1. InGaZnO4 in a low-density amorphous state at 5.24 g/cm³, O atom (of a hydroxyl; neighbours Zn at 2.03 Å (which has 4 O), Zn at 2.11 Å (4 O), Zn at 2.12 Å (4 O); H at 0.971 Å; 0.97 Å from the defect) at interstitial H (charge +1; as a hydroxyl; nearest metals Zn at 2.5 Å, Zn at 2.6 Å, Zn at 2.6 Å, In at 2.7 Å and In at 3.2 Å): LAK ΔSCF on r2SCAN geometries (remark: a learned potential made the glass; includes a lasting rearrangement of the glass; without the cell's charged background, about 0.2 eV higher per unit of positive charge) O 1s chemical shift in binding energy, referenced to the average of all O sites in the defect-free film 1.51 eV
2. pristine molybdenum (110) substrate, O atom (bonded to 3 Mo of the surface) of reacted CO2 (split into O (on Mo) and CO (on Mo)), adsorption density 0.89 nm⁻²: r2SCAN ΔSCF on r2SCAN+rVV10 geometries (remark: not checked against measurements; other products may be lower) O 1s binding energy plus the adsorbate-free surface's work function minus the 1s binding energy of O bonded to C in gaseous CO2 -6.54 eV, initial-state component of the O 1s binding energy shift with respect to O bound to C in gaseous CO2, vacuum-referenced by adding the adsorbate-free surface's work function -1.07 eV, O 1s final-state shift (screening part only) vs. C-bonded O in CO2(g), after adding the adsorbate-free surface work function -5.47 eV
3. OH-terminated α-cristobalite SiO2(101) bearing 4.9 single Si–OH groups per square nanometer, O atom (in a molecule with no bond to the surface; bonded to C and Si; accepting an H bond from O) of intact adsorbed SiMe3(OEt), adsorption density 0.61 nm⁻²: r2SCAN ΔSCF on r2SCAN+rVV10 geometries (remark: not checked against measurements) core-level O 1s binding-energy shift (relative to O bonded to C and Si in gaseous SiMe3(OEt)) 0.42 eV, initial-state part of the O 1s shift (relative to O bonded to C and Si in gaseous SiMe3(OEt)) 1.17 eV, final-state (screening) part of the O 1s shift (relative to O bonded to C and Si in gaseous SiMe3(OEt)) -0.75 eV
4. m-HfO2, Si at the Hf position adjacent to an O vacancy, charge -2, on the O site with 3 Hf at 2.04 to 2.14 Å, atom: O with 1 Si at 1.76 Å and 2 Hf at 2.05 to 2.17 Å, 1.8 Å from the defect: r2SCAN ΔSCF (remark: such values missed their lab check) O 1s binding energy shift with respect to the corresponding site in the pristine bulk -0.23 eV, ΔEB(O 1s) relative to the perfect-crystal O site average -0.47 eV, initial-state contribution to the O 1s core-level shift relative to the same site in the perfect crystal -0.19 eV, final-state contribution to the O 1s core-level shift relative to the same site in the perfect crystal -0.04 eV